Crystal	Space group	System	Functional	Remark	Result
monoclinic Cu2Ca2Si	C2/c	-	r²SCAN	-	shear modulus 32 GPa; Young's modulus 82 GPa
rhombohedral Th5NiN4(01-15)	R3m	without spin polarization	r²SCAN	perhaps lowered by a distortion	surface energy 1.08 J/m2
trigonal Ni9Fe2Mn	P-3m1	-	r²SCAN	-	net magnetic moment 1.36 μB/atom
orthorhombic Fe3V4Si	Fmm2	-	r²SCAN	-	formation energy 0.09 eV/atom
orthorhombic Cr2Se2S	Pna21	-	r²SCAN+rVV10	-	largest atomic moment 2.89 μB; magnetisation 0.76 T; lead of parallel spins over the best other order 21 meV per magnetic atom
ZnScInSe4	P21/m	-	r²SCAN+rVV10	-	density 4.98 g/cm³
tetragonal Zr3SiO8(001)	I-42m	-	r²SCAN	-	surface energy 1.39 J/m2
Mg2Sc2Se5	C2/m	-	r²SCAN+rVV10	-	formation energy -1.74 eV/atom
trigonal Be8Co2MgSi	P3m1	double counting: fixed, bands: r2scan, kelvin: 600	r²SCAN+DMFT at 600 K with a fixed double counting, paramagnetic	-	paramagnet's gap by DMFT 0.0 eV; mass enhancement by DMFT 1.16; electronic heat capacity coefficient γ by DMFT, per formula unit 1.0 mJ/(mol K²); paramagnet's largest lasting local moment along one axis by DMFT 0.04 μB; largest instantaneous local moment along one axis by DMFT 1.28 μB
monoclinic GaBi2AgO5	P21	-	r²SCAN+rVV10	-	computed least direct gap 1.07 eV
monoclinic AlNiBa2N3	P21/c	-	r²SCAN+rVV10	-	formation energy -0.93 eV/atom
half-Heusler CoNbSb	-	-	r²SCAN	-	largest atomic moment 0.62 μB; magnetisation 0.22 T; size of the spin polarisation at Fermi level 92 %; lead of parallel spins over the best other order 21 meV per magnetic atom
AgBiS	Pnma	(102) surface	r²SCAN+rVV10	-	surface energy 0.47 J/m2
tetragonal TaGaSr2O6	I4/m	-	r²SCAN	-	formation energy -3.05 eV/atom
rhombohedral ZrHfMg2O6	R3	-	r²SCAN	-	shear modulus 80 GPa; Young's modulus 205 GPa
Al2WO6	Pbcn	-	r²SCAN+U	-	computed least direct gap 2.88 eV